First-principles data

Within r2SCAN0, a nitrogen atom occupying an oxygen lattice site (3-fold site) in rhombohedral MgZnGe2O6 [R3, no. 146] (1 in 24) is found to have a calculated widest gap near the Fermi level of 4.407 eV, a calculated gap between filled and empty levels of 4.407 eV, a net spin moment of the cell of 1 μB and a largest spin moment on one atom of 0.637 μB.
A neutral N vacancy (next to 3 Al and 1 Ga) in GaAl2N3 [P63mc] (48-atom cell) was studied in DFT-PBEsol, where its mean outward shift of the defect site's first shell of neighbours equals -0.041 Å and its largest shift of a host atom equals 0.135 Å.
rhombohedral cadmium titanate [R3c, no. 161] was studied in DFT-PBEsol, where its mean electronic relative permittivity equals 6.468, its long-wavelength refractive index (mean over directions) equals 2.543 and its birefringence (extraordinary less ordinary index) equals -0.163.
O substituting for N in Ge3N4 [I-43d] (1 in 16) was studied in rVV10 (remark: doubtful: it includes the strain energy of another functional's geometry), where its substitution energy equals -1.02 eV.
A neutral vacant silicon site (next to 2 Ge, 3 Mo, 3 Si and 2 W) in orthorhombic W2MoGe2Si4 [Fmm2, no. 42] (27-atom cell) was studied in DFT-r2SCAN, where its density of states within about 0.4 eV of the Fermi level equals 0.344 states/eV per atom.
The (10-10) surface of wurtzite InSb [P63mc] (12.2 Å film) was studied in DFT-PBE, where its calculated smallest direct gap equals 0.478 eV. As measured, bulk InSb (zincblende, F-43m) has a band gap of 0.17 eV (300 K).
A cadmium atom occupying a gallium lattice site in gallium antimonide-I (1 in 16) was studied in DFT-PBE, where its lattice constant a equals 6.228 Å, its mean distance from the doped site to its 4 nearest neighbours equals 2.782 Å and its change in volume per atom equals 0.798 %.
Within DFT-r2SCAN, a neutral vacant titanium site in trigonal HfZrTiN3 [P3m1, no. 156] (24-atom cell, from the pure elements) is found to have a defect formation energy of 2.94 eV.
Within PW91, the (11-20) surface of Ti [P6/mmm] (11.3 Å film) is found to have a density of states within about 0.2 eV of the Fermi level of 1.480 states/eV per atom.
Within HSE06@PBE, monoclinic K3SbO4 [P2/c, no. 13] is found to have a calculated band gap of 3.70 eV.
The (010) face of monoclinic HZO [Pc, no. 7] (10.1 Å film) was studied in HSE06@PBE, where its ionization energy equals 8.21 eV.
The (010) face of orthorhombic Ca3Au [Pnma, no. 62] (4.9 Å film) was studied in DFT-PBEsol (remark: doubtful), where its density of states within about 0.2 eV of the Fermi level equals 0.845 states/eV per atom.
Within SevenNet-l3i5 (machine-learned potential), a neutral vacant carbon site (site 2 of 2) in 4H-silicon carbide (72-atom cell, Si-rich) is found to have a defect formation energy of 2.28 eV.
The (110) face of cubic sodium bismuthide [Fm-3m, no. 225] (13.4 Å film) was studied in PET-OMAD-S (machine-learned potential), where its surface energy equals 0.35 J/m2.
Within DFT (LDA), monoclinic HfTiSe2Te2 [P2/m, no. 10] (remark: doubtful: it includes the strain energy of another functional's geometry) is found to have an energy of formation of -0.97 eV/atom.
Within r2SCAN+SOC, a gallium atom occupying a silicon lattice site in rhombohedral WSiC2 [R3m, no. 160] (1 in 7) (remark: doubtful: it includes the strain energy of another functional's geometry) is found to have a substitution energy of 0.80 eV.
Ta3CN2 [Amm2] was studied in DFT-PBE (remark: doubtful: it includes the strain energy of another functional's geometry), where its energy of formation equals -1.03 eV/atom.
Within DFT-PBE, an atomically thin sheet of gallium telluride is found to have a lattice constant a of 4.135 Å and a height between the outermost atoms of 5.017 Å.
Within DFT-r2SCAN, an atomically thin sheet of ScNbN2Br2 (remark: doubtful) is found to have an electron affinity of 6.12 eV.
The (100) face of α-cadmium sulfate [Pmn2_1, no. 31] (13.0 Å film) was studied in DFT-PBE (remark: doubtful: it includes the strain energy of another functional's geometry), where its surface energy equals 0.30 J/m2.
Rb2AgBiBr6 [P4/mmm] was studied in DFT-PBEsol (remark: doubtful), where its density of states within about 0.4 eV of the Fermi level equals 0.100 states/eV per atom.
Within DFT (LDA), Zr substituting for Nb in ferroelectric LiNbO3 [R3c] (1 in 8) is found to have a net spin moment of the cell of 0.999 μB and a largest spin moment on one atom of 0.074 μB.
Cd3HgTe2S2 [Cm] was studied in Stillinger-Weber (force field), where its shear modulus (Hill average) equals 23.72 GPa, its Young's modulus (Hill average) equals 61.60 GPa, its highest zone-centre vibration of the computed cell equals 347.4 cm⁻¹, its energy of mixing from Cd3HgTe4 and Cd3HgS4 in the Cm structure equals 47.40 meV/atom, its Poisson's ratio (Hill average) equals 0.298 and its longitudinal speed of sound in a polycrystal equals 3.675 km/s.
Within DFT (LDA), the (10-10) face of hexagonal rubidium graphite [P6/mmm, no. 191] (12.8 Å film) is found to have a density of states within about 0.2 eV of the Fermi level of 0.533 states/eV per atom.
Within DFT-PBEsol, hexagonal Ca3Ag3As2P [P-62m, no. 189] is found to have a volume of 20.1 Å³/atom.
A neutral hydrogen interstitial defect in orthorhombic cobalt ditelluride [Pnnm, no. 58] (24-atom cell) was studied in RPBE, where its density of states within about 0.4 eV of the Fermi level equals 0.734 states/eV per atom.
Within DFT-PBEsol, a neutral vacant silicon site (site 5 of 7) in monoclinic SnSi7C8 [Cm, no. 8] (32-atom cell, from the pure elements) is found to have a defect formation energy of 7.36 eV.
The (001) face of orthorhombic Hf3CN2 [Immm, no. 71] (9.6 Å film) was studied in DFT-r2SCAN, where its work function equals 2.78 eV.
monoclinic Bi8O8TeSe3 [C2/m, no. 12] was studied in r2SCAN+D4, where its volume equals 18.8 Å³/atom.
Within DFT-PBE, a neutral P vacancy (site 2 of 2) in B4NP3 [Pmm2] (32-atom cell) (remark: doubtful) is found to have a net spin moment of the cell of 1 μB.
Within DFT-PBE, a (100) slab of strontium monosilicide (about 9 Å thick, with Ca for the outermost Sr) is found to have a work function of 3.47 eV.
An iron atom occupying a nickel lattice site (site 3 of 3) in hexagonal NiCu [P-6m2, no. 187] (6.67% Fe) was studied in DFT-PBEsol (remark: doubtful), where its change in volume per atom equals 0.524 %.